Simulation summary

Calculations on an As-vacancy defect near the interface of pseudomorphically strained Al₀.₂₅Ga₀.₇₅As on GaAs(001) (6.4 Å into the GaAs from interface 1, site bonded to 4 Ga) with HSE06 (remark: one site in one model; a metastable level; the defect moves or rebonds away from this site; not converged with the cell's size; this method missed its lab check) yield a (-2/-3) charge transition level above the VBM of Al₀.₂₅Ga₀.₇₅As of 0.86 eV and an energy from the -2/-3 defect transition level up to the Al₀.₂₅Ga₀.₇₅As CBM of 0.71 eV.